Computed values

- ordered GaSb0.5P0.5 (112) surface (No. 115): r2SCAN meta-GGA surface formation energy 0.59 J/m2
- hexagonal zinc monoselenide: r2SCAN meta-GGA D_calc 5.27 g/cm³, ΔE vs. competing phases -523 meV/atom, cohesive energy per atom 2.85 eV atom⁻¹ [lab value: density = 5.26 g/cm³ (wurtzite, 300 K); ZnSe (F-43m): cohesive energy = 2.58 eV per atom (heats of formation)]
- Sc7Cl12 (R-3): r2SCAN meta-GGA calculated smallest valence-to-conduction band separation at the same k-point 0.47 eV
- LiScSi2 (Cmcm): r2SCAN meta-GGA bulk modulus 49 GPa